Calculated properties

r²SCAN gives Al2Sr3N4 (space group Pnna) a strongest infrared line wavenumber of 545 cm^-1, an integrated molar absorption coefficient of the strongest IR band of 1769 km/mol, a total infrared absorption intensity of 8382 km/mol and a largest ωLO among the polar modes of 758 cm^-1.
r²SCAN gives Y2OC2N4 (space group C2/c) a u_rms(O) along a at 298 K of 0.078 Å, a root mean square displacement (RMSD) of O along the crystallographic b axis at 298 K of 0.078 Å, a root mean square atomic displacement (O, ∥ c, 298 K) of 0.074 Å, a u_rms(N) along a at 298 K of 0.090 Å, a root mean square displacement (RMSD) of N along the crystallographic b axis at 298 K of 0.090 Å and a root mean square atomic displacement (N, ∥ c, 298 K) of 0.091 Å.
r²SCAN predicts that SnTi2CaO6 (space group Amm2) (remark: signs depend on the cell's orientation) has an ionic contribution to the Pockels coefficient r51 of -7.48 pm/V, an ionic contribution to the Pockels coefficient r42 of -7.25 pm/V, an ionic contribution to the Pockels coefficient r13 of -2.94 pm/V, an ionic contribution to the Pockels coefficient r23 of -2.66 pm/V and an ionic contribution to the Pockels coefficient r33 of -0.94 pm/V.
r²SCAN+rVV10 gives Cs2SnSe3 (space group C2/m) (at 300 K) a median vg (heat carriers, highest-κ direction) of 1.2 km/s and a median lifetime of heat-carrying phonons along the direction of highest thermal conductivity of 2.3 ps.